First-principles data

Formula	Method	Remark	Result
Se-As-Ge glass (29 at.% As and 28 at.% Ge, balance Se)	r2SCAN+rVV10	a learned potential made the glass; this method failed its lab check; its conductivities tend to be low	Allen-Feldman thermal conductivity (100 K) 0.150 W/(m K); Allen-Feldman thermal conductivity (150 K) 0.161 W/(m K); Allen-Feldman thermal conductivity (200 K) 0.166 W/(m K); Allen-Feldman thermal conductivity (250 K) 0.168 W/(m K); Allen-Feldman thermal conductivity (400 K) 0.171 W/(m K); Allen-Feldman thermal conductivity (500 K) 0.172 W/(m K)
hafnium tantalum barium oxide glass (Hf$_{0.4}$Ta$_{0.35}$Ba$_{0.25}$O$_{1.925}$)	r2SCAN+rVV10	a learned potential made the glass; this method failed its lab check; its conductivities tend to be low	Allen-Feldman thermal conductivity (100 K) 0.323 W/(m K); Allen-Feldman thermal conductivity (150 K) 0.419 W/(m K); Allen-Feldman thermal conductivity (200 K) 0.492 W/(m K); Allen-Feldman thermal conductivity (250 K) 0.546 W/(m K); Allen-Feldman thermal conductivity (400 K) 0.636 W/(m K); Allen-Feldman thermal conductivity (500 K) 0.664 W/(m K)
Si$_{35}$O$_{55.3}$N$_{9.8}$ glass	r2SCAN+rVV10	a learned potential made the glass; this method failed its lab check; its conductivities tend to be low	Allen-Feldman thermal conductivity (600 K) 1.22 W/(m K)
amorphous In8Se72Te20	r2SCAN+rVV10	a learned potential made the glass; this method failed its lab check; its conductivities tend to be low	Allen-Feldman thermal conductivity (600 K) 0.140 W/(m K)
niobium tantalum hafnium oxide glass (Nb$_{0.54}$Ta$_{0.37}$Hf$_{0.09}$O$_{2.455}$)	r2SCAN+rVV10	a learned potential made the glass; this method failed its lab check; its conductivities tend to be low	Allen-Feldman thermal conductivity (600 K) 0.825 W/(m K)
Hf-Al-O glass (cation ratio Hf:Al = 78:22)	r2SCAN+rVV10	a learned potential made the glass; this method failed its lab check; its conductivities tend to be low	Allen-Feldman thermal conductivity (100 K) 0.400 W/(m K); Allen-Feldman thermal conductivity (150 K) 0.567 W/(m K); Allen-Feldman thermal conductivity (200 K) 0.700 W/(m K); Allen-Feldman thermal conductivity (250 K) 0.799 W/(m K); Allen-Feldman thermal conductivity (400 K) 0.963 W/(m K); Allen-Feldman thermal conductivity (500 K) 1.02 W/(m K)
lanthanum strontium zirconium oxide glass (La$_{0.4}$Sr$_{0.36}$Zr$_{0.24}$O$_{1.44}$)	r2SCAN+rVV10	a learned potential made the glass; this method failed its lab check; its conductivities tend to be low	Allen-Feldman thermal conductivity (600 K) 0.800 W/(m K)
amorphous Ga62In38 oxide	r2SCAN+rVV10	a learned potential made the glass; this method failed its lab check; its conductivities tend to be low	Allen-Feldman thermal conductivity (100 K) 0.454 W/(m K); Allen-Feldman thermal conductivity (150 K) 0.597 W/(m K); Allen-Feldman thermal conductivity (200 K) 0.694 W/(m K); Allen-Feldman thermal conductivity (250 K) 0.761 W/(m K); Allen-Feldman thermal conductivity (400 K) 0.865 W/(m K); Allen-Feldman thermal conductivity (500 K) 0.897 W/(m K)